Formula  Space group  Theory  Result
LaAsP₄  P2₁/m, #11  r²SCAN  VB1–VB2 splitting 0.00 eV
C₆H₈CuN₆O₈  P2₁/c, #14  r2SCAN+rVV10  formation energy relative to the convex hull 306 meV/atom; E_coh 4.63 eV atom⁻¹; ρ_calc 2.31 g/cm³